DFT results

We ran GGA-PBEsol on IrAlF6 (R-3) and found that its energy of formation is -2.35 eV/atom.
We ran PET-OMAD-S (machine-learned potential) on In$_{6}$S$_{4}$Se$_{2}$Te$_{3}$ (No. 8) (remark: doubtful: it includes the strain energy of another functional's geometry) and found that its energy of formation is -0.41 eV/atom.